First-principles data

[rVV10] Cl6 Pb1 Zr1 (Pmma, no. 51): volumetric mass density = 3.811 g cm⁻³, average distance from each atom to its closest neighbor = 2.689 Å, a-axis lattice constant = 6.580 Å, lattice constant b = 10.76 Å, c-axis lattice parameter = 6.291 Å, average distance from the Zr site to its 6 nearest neighbors = 2.565 Å
[GGA-PBEsol] ordered Si₀.₅Ge₀.₅ (P6₃/mmc, no. 194): volumetric mass density = 4.727 g cm⁻³, average distance from each atom to its closest neighbor = 2.606 Å, a-axis lattice constant = 3.723 Å, c-axis lattice parameter = 5.896 Å, average distance from the Si site to its 6 nearest neighbors = 2.606 Å
[r²SCAN] Ge1 Se6 Sr1 Te1 (P312, no. 149): volumetric mass density = 4.827 g cm⁻³, average distance from each atom to its closest neighbor = 2.609 Å, a-axis lattice constant = 6.644 Å, c-axis lattice parameter = 6.853 Å, average distance from the Se site to its 2 nearest neighbors = 2.599 Å
[GGA-PBEsol] Zr3Ti2N5 (I4/mmm): volumetric mass density = 6.673 g cm⁻³, average distance from each atom to its closest neighbor = 2.173 Å, a-axis lattice constant = 3.143 Å, c-axis lattice parameter = 22.14 Å, average distance from the Zr site to its 6 nearest neighbors = 2.227 Å